{"compound": "orthorhombic auric oxide", "space_group": "Fdd2", "system": "(010)-oriented surface, film 12.8 angstroms in thickness", "method": "PBE+D3", "ionization potential [eV]": 6.49}
{"compound": "Li2CdZnP2", "space_group": "R3m", "system": "(11-20) surface, 8.4 Å film", "method": "WC", "ionization potential [eV]": 4.09}
{"compound": "monoclinic lithium bismuth chloride (LiBiCl4)", "space_group": "C2/m", "system": "2D sheet, 2 monolayers", "method": "PBEsol+D3(BJ)", "ionization potential [eV]": 7.43}
{"compound": "monoclinic HfSSe", "space_group": "P2/m", "system": "2D sheet, 2 monolayers", "method": "HSE06@PBE", "ionization potential [eV]": 6.19}
{"compound": "ilmenite-type lithium tantalate", "system": "(0001)-oriented surface, film 9.7 angstroms in thickness", "method": "GGA-PBEsol", "ionization potential [eV]": 6.78}
{"compound": "NaNO2", "space_group": "Imm2", "system": "(110) surface, 14.8 Å film", "method": "HSE06@PBE", "ionization potential [eV]": 6.99}
{"compound": "corundum-type gallium(III) oxide", "system": "(0001)-oriented surface, film 4.5 angstroms in thickness", "method": "r2SCAN+D3(BJ)", "ionization potential [eV]": 6.35}
{"compound": "tetragonal rutile stannic oxide", "system": "(110)-oriented surface, film 13.5 angstroms in thickness", "expt.": "SnO2 (P42/mnm): ionisation energy 8.6 eV", "method": "SCAN", "ionization potential [eV]": 7.86}
{"compound": "monoclinic ordered Mg0.5Zn0.5Br2", "space_group": "P2/m", "system": "2D sheet, 1-layer slab", "method": "PBE+D3(BJ)", "ionization potential [eV]": 7.13}
{"compound": "monoclinic ordered Bi2S1.5Se1.5", "space_group": "C2/m", "system": "2D sheet, 2 monolayers", "method": "PBE+D3(BJ)", "ionization potential [eV]": 5.70}
{"compound": "romarchite (stannous oxide)", "system": "2D sheet, 3 monolayers", "expt.": "SnO (P4/nmm): ionisation energy 4.65 eV (film, p-type, measured in air, photoelectron spectroscopy in air)", "method": "PBE+D3(BJ)", "ionization potential [eV]": 4.30}
{"compound": "hexagonal lithium zinc antimonide", "space_group": "P63mc", "system": "(11-20)-oriented surface, film 4.3 angstroms in thickness", "method": "HSE06@PBE", "ionization potential [eV]": 4.50}
{"compound": "KBiS2", "space_group": "R-3m", "system": "(11-20) surface, 4.2 Å film", "method": "HSE06@PBE", "ionization potential [eV]": 5.08}
{"compound": "SnGeBi4Se4Te4", "system": "2D sheet", "method": "r²SCAN", "remark": "doubtful", "ionization potential [eV]": 4.95}
{"compound": "monoclinic indium aluminum phosphide (In2AlP3)", "space_group": "Cc", "system": "(010)-oriented surface, film 7.0 angstroms in thickness", "method": "GGA-PBEsol", "ionization potential [eV]": 5.38}
{"compound": "monoclinic AgNaH2F4", "space_group": "C2/m", "system": "(010)-oriented surface, film 7.0 angstroms in thickness", "method": "HSEsol", "ionization potential [eV]": 7.30}